We ran RPBE//rev-vdW-DF2 on the reaction cyclo[CH(SiH)CHCHCHCH]* → cyclo[CH(Si)CHCHCHCH]* + H* on Si-terminated C54-TiSi2(111) and found that its forward activation barrier from the adsorbed reactant is 0.52 eV.